Simulation summary

Within vdW-DF-cx, ZrWS4 (P-6m2, hexagonal) is found to have a ΔE_f of -1.23 eV per atom.

ordered Sn0.4Si0.6 (Cm, monoclinic) was studied in r2SCAN+rVV10, where its ΔE_f equals 0.13 eV per atom.

Within PBEsol+D3(BJ), HInSe2 (R3m, rhombohedral) (remark: doubtful) is found to have a ΔE_f of -0.29 eV per atom.

Within PET-MAD-S 1.6+D3(BJ) (machine-learned potential), ordered LaYTe0.5Se1.5At2 (Cm, monoclinic) is found to have a ΔE_f of -1.82 eV per atom.

TiMoP2 (P-3m1, trigonal) was studied in SOGGA, where its ΔE_f equals -0.98 eV per atom.

chalcopyrite AgAlS2 (I-42d) was studied in PBEsol+D3(BJ), where its ΔE_f equals -0.81 eV per atom.

Cu2HgSiSTe2Se (Cm) was studied in DFT (LDA), where its ΔE_f equals -0.21 eV per atom.

Within r2SCAN+D3(BJ), MgSeO4 (I-4, tetragonal) is found to have a ΔE_f of -1.53 eV per atom. When MgSeO4 (phase not stated) is measured, the formation enthalpy is -971.32 kJ/mol (powder, 298.15 K, solution calorimetry).

Within DFT-PBEsol, LiCuGa2S4 (I-4, tetragonal) is found to have a ΔE_f of -0.83 eV per atom.

Within DFT-HSE06, ScPdCoIn (F-43m, cubic) is found to have a ΔE_f of -0.78 eV per atom.

Within r2SCAN+D3(BJ)-ATM, Ag2InGaSe2Te2 (C2) is found to have a ΔE_f of -0.41 eV per atom.

Within DFT (LDA), ordered PbGe0.5Sn0.5 (P-4m2, tetragonal) is found to have a ΔE_f of 0.24 eV per atom.

Within RPA@r2SCAN, BSbO4 (F-43m) is found to have a ΔE_f of -1.51 eV per atom.

Within r2SCAN+D4, K4ZnSb2 (R-3m, rhombohedral) is found to have a ΔE_f of -0.53 eV per atom.

Sn2PbSiO8 (C2/m, monoclinic) was studied in DFT (LDA) (remark: doubtful: it includes the strain energy of another functional's geometry), where its ΔE_f equals -1.93 eV per atom.

RbNa2P (Pmmn) was studied in r2SCAN+D3(BJ) (remark: doubtful: it includes the strain energy of another functional's geometry), where its ΔE_f equals -0.42 eV per atom.

MgPd2 (Fd-3m, cubic) was studied in MACE-MPA-0 (machine-learned potential), where its ΔE_f equals -0.40 eV per atom.

Within DFT-HSE06, La3AlS (Pm-3m, cubic) is found to have a ΔE_f of -0.92 eV per atom.

Within DFT (LDA), HfRuN2 (Pmma) (remark: doubtful: it includes the strain energy of another functional's geometry) is found to have a ΔE_f of -0.92 eV per atom.

Within PET-OMat-S (machine-learned potential), LiRh2Ga (Fm-3m, cubic) is found to have a ΔE_f of -0.53 eV per atom.

PtAuNi2Si2 (P3m1) was studied in PET-OMat-S (machine-learned potential), where its ΔE_f equals -0.31 eV per atom.

Within vdW-DF-C09, TiV2SiC4 (P3m1, trigonal) (remark: doubtful: it includes the strain energy of another functional's geometry) is found to have a ΔE_f of -0.02 eV per atom.

Cs2TeI4Cl2 (I4/mmm) was studied in DFT-r2SCAN, where its ΔE_f equals -1.23 eV per atom.

HfS2 (Fd-3m, cubic) was studied in DFT-PBEsol, where its ΔE_f equals -1.60 eV per atom.